When Zr5Sn3 [P63/mcm] is calculated with r2SCAN+rVV10, the volume is 23 Å³ per atom. When Sc<sub>3</sub>Te [Cmcm] is calculated with r²SCAN, the volume is 24 Å³ per atom. We ran r2SCAN+rVV10 on Sc<sub>30</sub>Sb<sub>6</sub>NTe<sub>30</sub> [P1] (treated as non-magnetic) and found that its volume is 27 Å³ per atom. We ran r²SCAN on Ca<sub>2</sub>PtCu [P2<sub>1</sub>/m] and found that its volume is 23 Å³ per atom. When K<sub>2</sub>MgF<sub>4</sub> [I4/mmm] is calculated with r2SCAN+rVV10, the volume is 14 Å³ per atom. We ran r2SCAN+rVV10 on Mg2TeO5 [C2/c] and found that its volume is 11 Å³ per atom. When Zr16O [P3m1] (no spin) is calculated with r²SCAN, the volume is 23 Å³ per atom. When Sr5Si2P [I4/mcm] is calculated with r2SCAN+rVV10, the volume is 30 Å³ per atom. When Ca2Ge3O8 [C2/m] is calculated with r²SCAN, the volume is 12 Å³ per atom. When Y2GaGe2 [Immm] is calculated with r²SCAN, the volume is 22 Å³ per atom. We ran r2SCAN+rVV10 on Ag2Pt3IrSe8 [R-3m] and found that its volume is 22 Å³ per atom. We ran r²SCAN on BaCd<sub>2</sub>O<sub>3</sub> [Pmmn] and found that its volume is 16 Å³ per atom.